r²SCAN gives Zn2PtSr in No. 166 a shear modulus of 24 GPa and a Young's modulus of 63 GPa.